{"compound": "melt-quenched amorphous Si₀.₅₆B₀.₂₃P₀.₁₆Ge₀.₀₅O₁.₉₆₅", "method": "r2SCAN", "remark": "a learned potential made the glass", "ε(0)": 3.889}
{"compound": "melt-quenched amorphous La₀.₈₅Ta₀.₀₉Hf₀.₀₆O₁.₆₂", "method": "r2SCAN+rVV10", "remark": "a learned potential made the glass", "Cahill-Pohl minimum thermal conductivity at 300 K [W/(m K)]": 0.69, "high-temperature amorphous limit of thermal conductivity (Cahill–Pohl) [W/(m K)]": 0.74, "speed of sound (longitudinal) [km/s]": 4.33, "transverse elastic wave velocity [km/s]": 2.16}